DFT-PBEsol run on Ni2GeSi (space group Pmm2), (110) surface, 6.8 Å film finished: surface formation energy = 1.02 J/m2